DFT results

GAM gives LaAgHgGa2 (F222) an atomic volume of 23.3 Å^3/atom.
r2SCAN meta-GGA predicts that Nb2MoAu (P4/mmm) has a ρ_calc of 11.53 g/cm^3, a mean nearest-neighbour distance of 2.792 Å, a cell length a of 3.308 Å, a length of lattice vector c of 6.301 Å and a mean distance d_avg of the 14 nearest atoms from the Nb site of 3.007 Å.
PBE0 predicts that ordered Cs0.25K0.25Rb0.5MgP (I4mm) (ε_biax = -1% in the (100) plane) has a computed band gap Eg of 3.00 eV.
r2SCAN+D3(BJ) predicts that ordered TaSe0.75S1.25 (Cm) has an atomic volume of 20.4 Å^3/atom.
HSE06 hybrid DFT gives Na2CaHfTe4 (P2/m) (ε_biax = -1.6% in the (001) plane) a computed band gap Eg of 0.75 eV.
DFT-LDA predicts that InAlGa2As2Sb2 (Pm) has an E_mix (ref. InGa3As2Sb2 and InAl3As2Sb2, both Pm) of 2.819 meV/atom.
r2SCAN+D3(BJ)+SOC gives BaRh2P2 (I4/mmm) a mean density of states in a window of roughly ±0.2 eV centred on EF of 0.633 states/eV per atom.
r2SCAN+rVV10 predicts that AuZn (P-6m2) (remark: doubtful) has an average electron speed at the Fermi level of 10.39 10⁵ m/s.
HSE06 hybrid DFT predicts that half-Heusler TiCoAs (F-43m) (at 4 GPa) has a computed minimum direct band gap of 2.758 eV.
DFT (PBEsol) gives Sc2AlN3 (C2/m) (remark: doubtful: the gap is so narrow that the bands may be inverted) an electron effective mass of 0.28 m_0.
HSE06 hybrid DFT gives Zr2CoSi2 (Immm) a min. optical phonon freq. at Γ (imag. as negative) of 162.0 1/cm.
PET-MAD-S 1.6 (machine-learned potential) predicts that Ti2MoAl (Ama2) has a min. optical phonon freq. at Γ (imag. as negative) of 113.7 1/cm.
DFT (PBEsol) gives AgCuIn (I4mm) (ε_biax = -1.5% in the (100) plane) a min. optical phonon freq. at Γ (imag. as negative) of 111.8 1/cm.
PBEsol+DMFT predicts that Ag3TiAl4 (P4/mmm) has a computed band gap Eg of 0.00 eV.
r2SCAN meta-GGA predicts that BaPtInSn2 (Imm2) (remark: without LO-TO splitting) has a maximum zone-center phonon frequency (no LO-TO splitting) of 171 1/cm.
HISS gives SrAg2In (F-43m) (remark: doubtful) an average electron speed at the Fermi level of 7.334 10⁵ m/s.
r2SCAN meta-GGA gives In2CoNiSb2 (R3m) a cell length a of 4.364 Å, a length of lattice vector c of 21.42 Å, a ρ_calc of 8.331 g/cm^3, a mean nearest-neighbour distance of 2.658 Å, a shortest center-to-vertex distance in the Co coordination polyhedron of 2.643 Å and a maximum first-shell bond length around cobalt of 2.665 Å.
vdW-DF3-opt2 predicts that TaAu3 (P4/mmm) has an atomic volume of 17.4 Å^3/atom.
DFT (PBEsol) predicts that Si7C (P-4m2) (under 10 GPa pressure) has an atomic volume of 15.9 Å^3/atom.
DD-RSH-CAM predicts that Ca2GeO4 (calcium orthogermanate) (Pbam) (in the Ca2SnO4 lattice) has a computed minimum direct band gap of 5.630 eV.
GFN1-xTB (tight binding) predicts that Pb3MgSe2Te2 (R3m) (remark: without LO-TO splitting) has a maximum zone-center phonon frequency (no LO-TO splitting) of 222 1/cm.
r2SCAN meta-GGA predicts that Nb3Ir (Pm-3n) has a cell length a of 5.150 Å, a ρ_calc of 11.45 g/cm^3, a mean nearest-neighbour distance of 2.651 Å and a mean separation ⟨d⟩ between niobium and its 14 closest neighbors of 2.992 Å. In experiments on it, a = 5.139 Å (A15) and the density is 11.52 g/cm³.
HSE06+D3 predicts that PbBrI (R-3m) (ε_biax = +1% in the (0001) plane) has a cell length a of 4.585 Å, a length of lattice vector c of 40.52 Å, a ρ_calc of 5.593 g/cm^3, a mean nearest-neighbour distance of 3.154 Å, a shortest center-to-vertex distance in the I coordination polyhedron of 3.236 Å and a maximum first-shell bond length around iodine of 3.236 Å.
PBEsol+D3(BJ) gives Na2CdBr4 (Cmmm) a bulk modulus K of 19 GPa.